Relaxed structures from a DFT study of interstitial H near the interface of amorphous HfO2 on monolayer WSe2

They can include metastable forms and reference structures, such as a clean host or a free molecule. Learned potentials proposed many of the starting structures, and made any amorphous part.

A periodic cell (H9Hf50O104Se32W16, charge -1), relaxed in r2SCAN+rVV10:
211
Lattice="13.1978 0 0 0 11.4296 0 0 0 20.1295" pbc="T T T"
H 11.61 4.318 0.43
Se 10.48 3.618 1.379
Se 8.667 6.428 1.526
Se 2.051 0.689 1.64
Se 5.35 0.715 1.633
Se 8.691 0.737 1.585
Se 11.979 0.69 1.6
Se 3.693 3.512 1.623
Se 7.044 3.516 1.572
Se 0.44 3.554 1.584
Se 2.057 6.423 1.609
Se 5.321 6.4 1.573
Se 11.999 6.413 1.568
Se 0.418 9.274 1.606
Se 3.674 9.314 1.626
Se 7.043 9.305 1.565
Se 10.346 9.292 1.582
W 11.943 2.634 3.217
W 7.021 5.44 3.193
W 10.34 5.42 3.17
W 5.362 8.345 3.211
W 8.685 8.331 3.215
W 2.053 2.588 3.302
W 5.369 2.627 3.281
W 8.673 2.598 3.304
W 3.687 5.438 3.252
W 0.402 5.455 3.253
W 2.059 8.325 3.283
W 11.968 8.311 3.264
W 0.413 11.167 3.296
W 3.705 11.183 3.31
W 7.044 11.187 3.255
W 10.308 11.189 3.261
Se 5.374 6.421 4.833
Se 8.673 6.4 4.839
Se 8.67 0.697 4.948
Se 11.948 0.722 4.924
Se 0.372 3.56 4.929
Se 3.691 3.557 4.941
Se 7.042 3.588 4.904
Se 10.318 3.581 4.903
Se 2.038 6.404 4.916
Se 11.928 6.389 4.909
Se 3.736 9.255 4.941
Se 7.026 9.257 4.888
Se 10.31 9.268 4.918
Se 2.05 0.688 4.979
Se 5.407 0.722 4.955
Se 0.401 9.255 4.952
H 5.866 6.613 7.037
H 2.903 5.774 7.064
O 5.429 3.418 7.277
H 8.479 7.055 7.288
H 0.359 0.352 7.527
O 3.545 6.085 7.718
O 0.119 10.861 7.731
O 0.947 2.077 7.77
O 10.977 2.484 7.832
O 6.154 6.275 7.901
O 8.395 7.717 7.99
Hf 5.963 1.7 8.068
O 2.817 9.373 8.196
O 4.024 0.947 8.282
O 7.968 1.337 8.46
O 13.1 5.031 8.509
Hf 12.691 3.154 8.615
O 1.04 7.662 8.551
Hf 4.996 4.686 8.733
O 11.936 8.634 8.915
O 6.028 11.119 8.936
O 10.679 6.382 9.033
Hf 2.396 1.878 9.083
Hf 2.989 7.506 9.118
Hf 0.654 9.645 9.114
O 3.17 3.781 9.151
Hf 10.007 8.249 9.301
O 5.01 8.51 9.338
Hf 4.074 10.465 9.284
Hf 9.922 2 9.355
Hf 6.833 7.457 9.476
O 8.768 3.727 9.606
Hf 12.733 6.685 9.564
O 5.814 2.872 9.701
O 9.865 11.189 9.717
O 2.094 11.386 9.801
O 8.105 9.178 9.856
Hf 7.803 11.208 9.88
O 0.837 2.903 10.236
O 6.488 5.451 10.198
O 4.077 6.034 10.219
O 11.75 1.316 10.274
O 11.296 3.624 10.332
Hf 9.917 5.167 10.596
O 1.635 6.233 10.611
O 2.252 9.029 10.628
O 8.782 7.008 10.718
O 13.051 10.56 10.933
Hf 7.291 3.306 11.02
Hf 2.353 4.352 11.001
O 8.373 1.429 11.095
O 3.172 2.088 11.124
O 13.116 8.01 11.201
O 10.483 8.956 11.216
Hf 11.156 11.085 11.345
O 11.565 6.053 11.402
O 4.278 10.746 11.353
O 6.383 7.821 11.584
O 7.051 10.477 11.689
Hf 12.631 2.63 11.807
Hf 1.695 10.984 11.833
Hf 5.224 6.048 11.901
O 8.846 4.331 12.119
Hf 1.716 7.728 12.138
Hf 8.437 8.722 12.067
O 6.276 1.885 12.294
Hf 4.376 1.266 12.426
O 0.866 4.222 12.382
O 3.747 4.667 12.392
O 6.318 4.416 12.529
O 3.814 7.789 12.459
Hf 5.268 9.348 12.607
O 0.752 1.228 12.66
O 11.248 1.22 12.737
Hf 11.688 7.64 12.661
O 9.359 10.644 12.874
Hf 7.627 0.5 13.125
O 1.354 9.484 13.169
O 11.773 3.693 13.34
O 2.941 0.144 13.363
O 9.728 8.025 13.502
O 0.433 7.077 13.607
O 5.593 11.274 13.626
O 7.137 8.913 13.709
O 11.896 9.508 13.674
O 8.542 2.232 13.793
Hf 7.838 4.208 13.934
O 3.685 2.457 13.989
Hf 0.025 5.033 14.133
O 7.968 6.209 14.103
O 5.22 6.29 14.07
Hf 10.521 2.382 14.244
O 11.432 6.178 14.155
Hf 4.272 4.339 14.435
Hf 1.868 1.514 14.468
O 2.669 5.576 14.604
O 4.786 8.979 14.634
O 0.684 3.112 14.831
Hf 10.212 10.019 14.789
O 6.229 3.865 15.082
O 9.598 4.241 15.133
Hf 6.631 7.518 15.103
Hf 0.325 9.383 15.066
O 7.699 11.326 15.109
Hf 9.743 6.476 15.162
O 10.22 0.633 15.282
Hf 3.488 7.268 15.274
O 1.207 11.223 15.445
Hf 5.621 10.712 15.569
O 2.047 8.573 15.782
O 10.151 8.332 15.939
O 11.919 10.289 16.035
O 11.498 2.575 16.082
O 13.15 5.176 16.153
O 5.186 7.083 16.424
O 2.281 2.064 16.476
O 4.214 3.963 16.531
O 7.944 6.816 16.453
O 6.059 1.116 16.636
O 6.673 9.329 16.604
O 12.879 7.997 16.831
O 4.002 11.052 16.811
Hf 8.296 0.761 16.934
O 8.117 2.843 16.856
Hf 0.235 3.201 16.89
Hf 11.392 0.565 17.13
Hf 6.19 3.389 17.082
O 10.213 5.818 17.085
O 2.944 6.571 17.095
O 9.604 10.588 17.14
Hf 10.082 3.709 17.244
Hf 1.94 0.133 17.411
O 0.077 1.174 17.596
Hf 1.671 7.993 17.843
Hf 10.806 8.893 17.794
Hf 12.367 6.096 17.917
O 9.956 1.671 17.978
Hf 3.203 3.107 18.092
O 11.893 4.063 18.133
O 6.438 5.129 18.056
Hf 8.163 6.424 18.346
Hf 4.731 6.474 18.256
O 1.379 9.939 18.311
Hf 5.077 0.493 18.425
O 1.409 3.766 18.358
O 7.309 0.049 18.538
O 8.87 8.362 18.59
Hf 7.086 9.426 18.573
O 5.222 2.567 18.658
O 11.707 10.546 18.707
O 3.108 1.118 18.785
O 9.002 4.556 18.907
O 0.797 6.598 18.886
O 11.266 7.392 18.929
O 6.459 7.491 18.912
O 3.594 8.085 18.933
H 12.635 10.443 18.985
O 3.62 4.958 19.145
H 4.092 8.916 19.168
O 5.256 10.082 19.156
H 2.702 5.278 19.261
H 8.521 3.978 19.518

A periodic cell (H9Hf50O104Se32W16, charge +1), relaxed in r2SCAN+rVV10:
211
Lattice="13.1978 0 0 0 11.4296 0 0 0 20.1295" pbc="T T T"
H 10.62 5.537 1.392
Se 10.332 3.412 1.529
Se 6.975 3.495 1.532
Se 8.585 6.429 1.527
Se 12.113 6.444 1.503
Se 2.039 0.64 1.627
Se 8.661 0.638 1.551
Se 11.976 0.64 1.586
Se 5.325 0.671 1.615
Se 0.413 3.489 1.569
Se 3.669 3.475 1.61
Se 2.062 6.38 1.593
Se 5.288 6.372 1.564
Se 0.42 9.25 1.59
Se 3.663 9.27 1.619
Se 6.999 9.265 1.567
Se 10.316 9.251 1.555
W 11.957 2.547 3.245
W 8.657 2.558 3.195
W 0.402 5.402 3.236
W 3.67 5.397 3.248
W 6.986 5.414 3.18
W 10.317 5.416 3.153
W 5.338 8.299 3.218
W 8.656 8.305 3.212
W 11.95 8.28 3.23
W 10.31 11.136 3.242
W 7.015 11.152 3.241
W 2.028 2.544 3.281
W 5.351 2.581 3.26
W 2.045 8.279 3.276
W 0.396 11.125 3.291
W 3.69 11.141 3.302
Se 5.346 6.371 4.839
Se 8.653 6.363 4.821
Se 5.385 0.686 4.942
Se 8.665 0.68 4.9
Se 11.936 0.66 4.939
Se 0.374 3.521 4.929
Se 3.678 3.507 4.93
Se 7.043 3.54 4.864
Se 10.289 3.535 4.862
Se 2.023 6.359 4.914
Se 11.93 6.359 4.877
Se 0.382 9.207 4.944
Se 3.711 9.214 4.942
Se 7.003 9.232 4.891
Se 10.298 9.224 4.905
Se 2.036 0.648 4.973
H 5.749 6.722 7.068
O 5.46 3.441 7.251
H 2.737 5.612 7.328
H 8.499 6.974 7.353
H 0.366 0.362 7.541
O 3.507 6.077 7.684
O 0.131 10.857 7.681
O 0.935 2.094 7.751
O 10.978 2.504 7.809
O 6.097 6.334 7.883
O 8.399 7.699 7.984
Hf 5.955 1.731 8.101
O 2.828 9.385 8.165
O 4.014 0.969 8.255
O 7.963 1.356 8.44
O 13.104 5.053 8.457
O 1.041 7.68 8.533
Hf 12.685 3.18 8.617
Hf 4.989 4.713 8.719
O 11.935 8.645 8.896
O 6.021 11.142 8.93
O 10.681 6.393 9.019
Hf 2.387 1.897 9.071
O 3.162 3.803 9.117
Hf 2.99 7.53 9.115
Hf 0.645 9.658 9.103
Hf 9.923 2.018 9.344
Hf 10.008 8.26 9.304
O 5 8.527 9.333
Hf 4.065 10.486 9.27
Hf 6.827 7.481 9.476
O 8.771 3.747 9.591
Hf 12.736 6.696 9.55
O 5.796 2.907 9.703
O 9.867 11.209 9.704
O 8.104 9.193 9.831
O 2.086 11.401 9.778
Hf 7.806 11.222 9.867
O 0.836 2.927 10.225
O 6.489 5.478 10.165
O 4.067 6.034 10.211
O 11.741 1.341 10.274
O 11.304 3.65 10.313
Hf 9.92 5.186 10.59
O 1.628 6.246 10.593
O 2.254 9.041 10.601
O 8.789 7.027 10.719
O 13.052 10.583 10.916
Hf 7.3 3.326 11.011
Hf 2.357 4.367 10.993
O 8.376 1.449 11.077
O 3.17 2.109 11.104
O 13.116 8.032 11.182
O 10.484 8.976 11.209
O 4.264 10.77 11.339
Hf 11.156 11.105 11.341
O 11.571 6.072 11.389
O 6.382 7.839 11.571
O 7.056 10.495 11.672
Hf 12.631 2.65 11.807
Hf 1.698 11.01 11.818
Hf 5.221 6.062 11.888
O 8.855 4.334 12.109
Hf 1.712 7.745 12.121
Hf 8.438 8.741 12.061
O 6.28 1.909 12.283
Hf 4.377 1.294 12.415
O 0.872 4.239 12.378
O 3.751 4.676 12.386
O 3.81 7.803 12.437
O 6.333 4.444 12.507
Hf 11.69 7.658 12.649
Hf 5.26 9.368 12.582
O 11.253 1.235 12.745
O 0.755 1.25 12.651
O 9.362 10.665 12.868
Hf 7.63 0.519 13.112
O 1.358 9.507 13.153
O 11.778 3.709 13.344
O 2.942 0.169 13.352
O 9.73 8.049 13.499
O 0.434 7.101 13.597
O 5.593 11.295 13.602
O 7.13 8.935 13.693
O 11.897 9.533 13.657
O 8.549 2.245 13.791
Hf 7.841 4.221 13.922
O 3.682 2.476 13.985
Hf 0.033 5.05 14.13
O 7.971 6.224 14.078
O 11.436 6.197 14.149
O 5.211 6.302 14.053
Hf 10.525 2.398 14.25
Hf 4.261 4.36 14.43
Hf 1.867 1.534 14.459
O 2.656 5.596 14.596
O 4.775 8.998 14.609
O 0.685 3.133 14.842
Hf 10.219 10.034 14.774
Hf 0.328 9.413 15.042
O 6.226 3.875 15.066
O 9.597 4.259 15.138
Hf 9.742 6.494 15.144
Hf 6.618 7.529 15.064
O 7.695 11.337 15.1
O 10.202 0.653 15.309
Hf 3.473 7.291 15.26
O 1.211 11.242 15.44
Hf 5.618 10.73 15.537
O 2.031 8.591 15.789
O 10.151 8.35 15.934
O 11.92 10.31 16.023
O 11.499 2.597 16.103
O 13.141 5.19 16.159
O 7.934 6.844 16.42
O 5.176 7.102 16.4
O 2.281 2.077 16.48
O 4.213 3.989 16.534
O 6.061 1.136 16.618
O 6.661 9.336 16.571
O 12.86 8.014 16.85
O 4.005 11.063 16.799
Hf 8.306 0.773 16.918
O 8.125 2.86 16.876
Hf 0.235 3.219 16.9
Hf 11.394 0.573 17.142
Hf 6.186 3.383 17.058
O 10.186 5.841 17.096
O 2.933 6.586 17.088
O 9.605 10.595 17.175
Hf 10.088 3.722 17.256
Hf 1.939 0.144 17.405
O 0.08 1.186 17.604
Hf 1.667 8.007 17.844
Hf 10.804 8.9 17.789
Hf 12.36 6.127 17.899
O 9.962 1.685 17.997
O 6.447 5.128 18.039
Hf 3.206 3.11 18.084
O 11.89 4.102 18.176
Hf 4.731 6.47 18.219
Hf 8.163 6.425 18.293
O 1.379 9.953 18.329
Hf 5.079 0.492 18.397
O 1.414 3.768 18.378
O 7.303 0.048 18.518
Hf 7.081 9.423 18.514
O 8.861 8.36 18.6
O 5.225 2.566 18.655
O 11.744 10.535 18.707
O 3.111 1.119 18.789
O 9.003 4.573 18.943
O 0.783 6.618 18.902
O 6.452 7.49 18.903
O 3.597 8.075 18.944
H 12.695 10.409 18.892
O 11.254 7.401 18.957
O 3.623 4.967 19.151
H 2.697 5.281 19.219
H 4.106 8.908 19.152
O 5.267 10.087 19.166
H 8.424 3.975 19.435

A periodic cell (H9Hf50O104Se32W16, charge -1), relaxed in r2SCAN+rVV10:
211
Lattice="13.1978 0 0 0 11.4296 0 0 0 20.1295" pbc="T T T"
Se 8.288 6.561 1.118
Se 8.715 0.612 1.55
Se 7.033 3.451 1.507
Se 5.251 6.348 1.526
Se 6.98 9.269 1.518
Se 2.052 0.606 1.644
Se 12.013 0.607 1.612
Se 5.336 0.651 1.593
Se 3.679 3.441 1.613
Se 10.407 3.464 1.616
Se 2.04 6.337 1.624
Se 12.005 6.285 1.639
Se 0.422 9.175 1.622
Se 3.651 9.244 1.616
Se 10.373 9.177 1.552
Se 0.425 3.462 1.655
H 9.666 5.771 2.166
W 6.997 5.403 3.074
W 8.643 8.265 3.105
W 8.709 2.525 3.202
W 5.386 2.551 3.238
W 3.695 5.368 3.246
W 5.344 8.274 3.181
W 7.027 11.127 3.213
W 10.347 11.072 3.239
W 2.066 2.499 3.311
W 11.977 2.467 3.316
W 0.441 5.385 3.321
W 2.075 8.239 3.295
W 11.975 8.196 3.272
W 0.427 11.071 3.309
W 3.719 11.111 3.3
W 10.572 5.23 3.416
Se 8.701 6.312 4.708
Se 7.076 3.551 4.81
Se 5.411 6.341 4.794
Se 7.035 9.184 4.829
Se 8.68 0.616 4.878
Se 5.426 0.664 4.931
Se 3.732 3.474 4.925
Se 2.1 6.331 4.944
Se 10.263 9.145 4.871
Se 3.755 9.185 4.94
Se 2.076 0.597 4.985
Se 11.961 0.557 4.967
Se 10.305 3.342 5.011
Se 0.423 3.462 4.978
Se 0.413 9.165 4.959
Se 12.063 6.372 5.062
H 5.881 6.661 7.024
H 2.901 5.752 7.107
O 5.499 3.446 7.259
H 8.504 7.074 7.277
H 0.402 0.352 7.536
O 3.579 6.099 7.705
O 0.156 10.854 7.705
O 0.97 2.059 7.767
O 10.993 2.506 7.821
O 6.172 6.32 7.884
O 8.429 7.734 7.982
Hf 5.992 1.73 8.079
O 2.852 9.381 8.18
O 4.054 0.965 8.264
O 7.993 1.362 8.451
O 13.117 5.022 8.501
O 1.067 7.666 8.531
Hf 12.715 3.137 8.613
Hf 5.03 4.715 8.714
O 11.961 8.639 8.9
O 6.054 11.139 8.936
O 10.706 6.385 9.035
Hf 2.428 1.889 9.075
O 3.207 3.794 9.12
Hf 3.014 7.521 9.114
Hf 0.678 9.648 9.103
Hf 10.038 8.252 9.303
O 5.036 8.526 9.342
Hf 4.096 10.482 9.275
Hf 9.949 2.029 9.353
Hf 6.863 7.485 9.471
O 8.792 3.755 9.607
Hf 12.765 6.684 9.551
O 5.837 2.902 9.698
O 9.893 11.236 9.707
O 2.123 11.395 9.784
O 8.142 9.203 9.85
Hf 7.827 11.232 9.877
O 11.827 1.339 10.202
O 0.88 2.931 10.22
O 6.513 5.489 10.173
O 4.09 6.034 10.215
O 11.31 3.631 10.33
Hf 9.943 5.184 10.613
O 1.652 6.244 10.589
O 2.277 9.031 10.607
O 8.819 7.031 10.724
O 13.085 10.57 10.913
Hf 7.32 3.33 11.02
Hf 2.391 4.371 10.977
O 8.383 1.456 11.087
O 3.198 2.108 11.108
O 13.139 8.023 11.181
O 10.515 8.989 11.212
O 4.274 10.768 11.347
Hf 11.201 11.124 11.304
O 11.602 6.064 11.4
O 6.413 7.844 11.578
O 7.063 10.502 11.677
Hf 12.668 2.658 11.784
Hf 1.732 10.987 11.828
Hf 5.249 6.071 11.893
O 8.874 4.346 12.133
Hf 1.733 7.739 12.127
Hf 8.462 8.76 12.068
O 6.29 1.921 12.301
Hf 4.386 1.305 12.436
O 0.902 4.239 12.365
O 3.783 4.669 12.377
O 3.834 7.806 12.447
O 6.361 4.456 12.504
O 0.764 1.232 12.634
O 11.242 1.282 12.646
Hf 5.291 9.375 12.586
Hf 11.711 7.662 12.651
O 9.363 10.662 12.87
Hf 7.639 0.527 13.126
O 1.39 9.488 13.149
O 11.788 3.726 13.307
O 2.956 0.171 13.366
O 9.754 8.066 13.511
O 0.437 7.106 13.592
O 5.598 11.3 13.597
O 7.165 8.943 13.708
O 11.936 9.521 13.684
O 8.559 2.257 13.795
Hf 7.832 4.227 13.946
O 3.676 2.488 13.994
O 5.229 6.311 14.05
Hf 0.04 5.053 14.107
O 7.971 6.23 14.119
O 11.436 6.205 14.147
Hf 10.541 2.413 14.206
Hf 4.234 4.383 14.431
Hf 1.85 1.527 14.459
O 2.639 5.636 14.536
O 4.806 9.02 14.599
O 0.657 3.113 14.803
Hf 10.251 10.001 14.767
O 7.65 0.008 15.12
O 10.383 0.608 15.144
O 6.194 3.894 15.067
O 9.596 4.266 15.127
Hf 6.636 7.55 15.104
Hf 0.338 9.354 15.091
Hf 9.748 6.497 15.168
Hf 3.487 7.331 15.213
O 1.159 11.261 15.43
Hf 5.579 10.772 15.548
O 2.157 8.708 15.76
O 10.139 8.342 15.976
O 11.468 2.612 16.073
O 13.153 5.159 16.117
O 11.915 10.214 16.116
O 5.154 7.118 16.381
O 2.241 2.1 16.471
O 4.167 4.028 16.535
O 7.924 6.86 16.484
O 5.994 1.183 16.643
O 13.066 7.893 16.638
O 6.618 9.397 16.591
O 3.956 11.109 16.784
O 8.066 2.9 16.852
Hf 0.198 3.217 16.879
Hf 8.209 0.819 16.974
O 2.901 6.583 17.017
O 9.523 10.668 17.025
Hf 11.357 0.586 17.057
Hf 6.134 3.414 17.068
O 10.247 5.843 17.057
Hf 10.066 3.758 17.232
Hf 1.876 0.149 17.393
O 0.027 1.185 17.58
Hf 12.362 6.162 17.816
Hf 1.657 8.01 17.798
O 9.911 1.69 17.923
Hf 10.581 8.986 17.857
Hf 3.143 3.136 18.087
O 11.876 4.121 18.127
O 6.368 5.151 18.071
Hf 4.636 6.465 18.191
O 1.318 9.95 18.276
Hf 4.994 0.54 18.415
O 1.348 3.764 18.375
Hf 8.023 6.445 18.411
O 7.225 0.085 18.556
O 8.752 8.44 18.633
Hf 6.94 9.455 18.57
O 5.158 2.606 18.66
O 11.533 10.636 18.731
O 3.039 1.144 18.782
O 6.303 7.547 18.821
O 11.314 7.512 18.841
O 8.954 4.587 18.868
O 0.768 6.627 18.853
O 3.543 8.072 18.919
H 12.446 10.505 19.035
O 3.529 4.982 19.148
H 4.038 8.905 19.148
O 5.137 10.127 19.155
H 2.609 5.3 19.259
H 8.517 4.004 19.504

A periodic cell (H9Hf50O104Se32W16, charge +1), relaxed in r2SCAN+rVV10:
211
Lattice="13.1978 0 0 0 11.4296 0 0 0 20.1295" pbc="T T T"
Se 2.049 0.607 1.647
Se 5.35 0.642 1.619
Se 8.699 0.622 1.576
Se 11.99 0.624 1.622
Se 3.683 3.447 1.624
Se 0.422 3.471 1.617
Se 7.014 3.469 1.557
Se 10.357 3.472 1.583
Se 2.051 6.345 1.631
Se 5.321 6.335 1.576
Se 12.009 6.315 1.645
Se 8.687 6.362 1.565
Se 0.418 9.195 1.627
Se 3.68 9.235 1.634
Se 7.045 9.224 1.58
Se 10.352 9.216 1.617
W 8.687 2.533 3.226
W 7.022 5.388 3.203
W 5.366 8.268 3.223
W 8.682 8.261 3.248
W 7.042 11.123 3.25
W 2.049 2.511 3.303
W 11.97 2.527 3.286
W 5.372 2.551 3.267
W 0.419 5.367 3.298
W 3.694 5.37 3.261
W 10.326 5.375 3.251
W 11.977 8.235 3.293
W 2.066 8.251 3.298
W 0.414 11.089 3.316
W 3.715 11.111 3.31
W 10.33 11.113 3.279
Se 5.373 6.346 4.848
Se 8.677 0.649 4.925
Se 5.41 0.657 4.949
Se 3.703 3.477 4.938
Se 7.058 3.506 4.877
Se 10.302 3.487 4.925
Se 2.058 6.334 4.938
Se 8.658 6.336 4.881
Se 3.746 9.187 4.948
Se 7.02 9.205 4.902
Se 10.315 9.199 4.946
Se 2.065 0.612 4.986
Se 11.958 0.63 4.967
Se 0.403 3.478 4.97
Se 11.952 6.322 4.958
Se 0.416 9.18 4.978
H 5.858 6.625 7.039
H 2.855 5.611 7.136
O 5.462 3.43 7.283
H 8.487 7.039 7.306
H 0.364 0.344 7.52
O 3.543 6.006 7.689
O 0.111 10.847 7.673
O 0.944 2.085 7.773
O 10.987 2.505 7.843
O 6.15 6.285 7.899
O 8.395 7.729 7.979
Hf 5.981 1.712 8.096
O 2.915 9.356 8.067
O 4.041 0.96 8.249
O 7.99 1.348 8.465
O 13.113 5.043 8.481
O 1.044 7.686 8.49
Hf 12.698 3.165 8.633
Hf 5.009 4.691 8.744
O 11.926 8.656 8.87
O 10.677 6.396 9.018
Hf 3.007 7.537 9.017
O 6.041 11.138 8.951
Hf 2.412 1.873 9.061
Hf 0.644 9.659 9.091
O 3.216 3.746 9.231
Hf 4.088 10.453 9.242
Hf 10.009 8.269 9.286
O 5.044 8.513 9.301
Hf 9.932 2.014 9.37
Hf 12.735 6.711 9.516
Hf 6.837 7.476 9.466
O 8.778 3.75 9.614
O 5.816 2.868 9.725
O 9.889 11.22 9.742
O 2.086 11.343 9.662
O 8.112 9.194 9.85
Hf 7.823 11.222 9.889
O 0.862 2.944 10.25
O 6.469 5.46 10.191
O 4.038 6.064 10.206
O 11.766 1.36 10.29
O 11.315 3.667 10.345
O 2.325 9.016 10.496
Hf 9.922 5.194 10.594
O 1.582 6.271 10.583
O 8.782 7.021 10.719
O 13.117 10.642 10.893
Hf 7.303 3.329 11.027
Hf 2.311 4.449 10.974
O 8.378 1.453 11.105
O 3.072 1.794 11.123
O 13.119 8.092 11.125
O 10.487 8.977 11.191
O 4.263 10.724 11.342
O 11.587 6.098 11.377
Hf 11.208 11.1 11.357
O 6.372 7.833 11.572
O 7.059 10.491 11.691
Hf 1.776 11.196 11.727
Hf 12.627 2.699 11.818
Hf 5.205 6.062 11.878
Hf 1.726 7.819 12.045
O 8.868 4.34 12.13
Hf 8.435 8.731 12.058
O 6.302 1.924 12.324
Hf 4.418 1.256 12.444
O 0.858 4.293 12.393
O 3.74 4.648 12.36
O 6.331 4.455 12.528
O 3.794 7.806 12.458
Hf 11.704 7.679 12.612
Hf 5.258 9.353 12.591
O 0.769 1.307 12.675
O 11.266 1.258 12.745
O 9.36 10.666 12.859
O 1.411 9.622 13.037
Hf 7.647 0.524 13.122
O 2.973 0.185 13.386
O 11.802 3.736 13.388
O 9.763 8.049 13.477
O 11.895 9.634 13.515
O 0.454 7.194 13.559
O 5.61 11.281 13.616
O 7.122 8.906 13.708
O 8.554 2.255 13.827
Hf 7.842 4.233 13.932
O 3.723 2.496 13.973
O 5.197 6.309 14.043
O 7.995 6.236 14.082
Hf 10.537 2.406 14.247
Hf 0.078 5.102 14.157
O 11.482 6.234 14.166
Hf 1.912 1.589 14.448
Hf 4.268 4.382 14.43
O 2.631 5.604 14.581
O 4.745 9 14.628
Hf 10.236 10.037 14.723
Hf 0.404 9.559 14.821
O 0.734 3.195 14.855
O 6.226 3.906 15.086
Hf 6.615 7.505 15.086
O 7.712 11.313 15.11
O 9.602 4.275 15.17
Hf 9.771 6.49 15.152
Hf 3.425 7.311 15.245
O 10.22 0.637 15.286
O 1.248 11.29 15.395
Hf 5.638 10.7 15.553
O 1.861 8.535 15.757
O 10.085 8.368 15.9
O 11.964 10.265 15.939
O 11.511 2.586 16.082
O 13.145 5.202 16.223
O 7.926 6.755 16.43
O 5.13 7.07 16.385
O 2.28 2.068 16.485
O 4.189 3.969 16.528
O 6.06 1.112 16.625
O 6.673 9.292 16.588
O 4.008 11.033 16.802
Hf 8.318 0.754 16.919
O 8.113 2.839 16.883
Hf 0.243 3.171 16.892
Hf 11.407 0.53 17.106
Hf 6.169 3.364 17.061
O 10.267 5.87 17.131
O 2.874 6.616 17.067
O 12.646 7.927 17.12
O 9.651 10.566 17.162
Hf 10.076 3.699 17.25
Hf 1.958 0.121 17.394
O 0.087 1.148 17.567
Hf 10.796 8.865 17.733
Hf 1.564 7.983 17.853
O 9.978 1.66 17.954
Hf 12.364 5.997 17.97
Hf 3.196 3.101 18.1
O 6.372 5.108 18.055
O 11.87 4.006 18.196
Hf 4.66 6.479 18.218
Hf 8.058 6.374 18.313
O 1.342 9.938 18.296
Hf 5.079 0.474 18.41
O 1.389 3.735 18.379
O 7.324 0.016 18.507
O 8.877 8.281 18.601
Hf 7.084 9.4 18.551
O 11.752 10.483 18.645
O 5.209 2.549 18.653
O 3.106 1.092 18.779
H 12.704 10.351 18.836
O 8.983 4.565 18.912
O 0.791 6.54 18.932
O 6.402 7.479 18.89
O 3.52 8.078 18.925
O 3.573 4.968 19.136
H 2.649 5.276 19.249
O 11.256 7.407 19.168
H 4.018 8.899 19.169
O 5.274 10.064 19.15
H 8.499 3.967 19.5
H 10.555 7.222 19.801
